crystal  symmetry  system  functional  remark  result
V<sub>2</sub>Rh<sub>9</sub>Al  P4/mmm  neutral missing vanadium atom, 48-atom supercell  r2SCAN  -  average outward displacement of the defect's nearest neighbors 0.005 Å; maximum host-atom displacement 0.057 Å
Mo<sub>3</sub>Ir  Pm-3n  -  SOGGA  -  electronic density of states near the Fermi level (within about 0.4 eV) 1.066 states/eV per atom
ZrCu<sub>2</sub>Sn  P6<sub>3</sub>/mmc  -  HSE06  doubtful: it includes the strain energy of another functional's geometry  ΔH<sub>f</sub> -0.34 eV/atom
Ru<sub>2</sub>B<sub>3</sub>  P6<sub>3</sub>/mmc  Ta at the Ru position, 1 out of 16  HSE06  -  electronic density of states near the Fermi level (within about 0.4 eV) 0.163 states/eV per atom
AgBiSnS<sub>4</sub>  Imma  Sb at the Sn position, 1 out of 4  r2SCAN  -  substitutional energy 1.04 eV
In<sub>3</sub>Al<sub>2</sub>AsSb<sub>4</sub>(100) surface  C2  14.9 Å thin film  HSE06  -  calculated min. direct gap 1.280 eV
Rh<sub>2</sub>Co  -  (0001)-cut slab, parent-cubic {111} orientation, thickness of about 13 Å, with replacement of the outermost rhodium by iridium  PBEsol  -  calculated band-gap energy 0.00 eV
AcHO2  P21/m  (100) surface, 13.0 Å film  LDA  doubtful: it includes the strain energy of another functional's geometry  E<sub>surf</sub> 0.63 J m⁻²
Y<sub>4</sub>CuIn(010) surface  P2<sub>1</sub>/m  13.9 Å thin film  SCAN+rVV10  -  electronic density of states near the Fermi level (within about 0.2 eV) 1.096 states/eV per atom
BiSF  P6<sub>3</sub>mc  -  HISS  -  calculated min. direct gap 2.926 eV
ScTaGa(001) surface  P4/nmm  14.9 Å thin film  r2SCAN  -  E<sub>surf</sub> 0.98 J m⁻²
H<sub>3</sub>OBr  -  2D slab  r²SCAN+D3(BJ)-ATM  doubtful  ionisation energy 8.07 eV